- YIr2Si2 (I4/mmm), neutral N interstitial defect, 25-atom cell: r2SCAN max. displacement of host atoms 0.436 angstrom
- wurtzite GaP (P63mc), neutral Ga self-interstitial, 36-atom cell: PBEsol max. displacement of host atoms 0.143 angstrom
- Eu3Sb5O12 (I-43m), neutral O self-interstitial, 40-atom cell: PBEsol max. displacement of host atoms 0.170 angstrom
- Fe2B (I4/mcm), neutral H interstitial, 24-atom cell: PBEsol max. displacement of host atoms 0.082 angstrom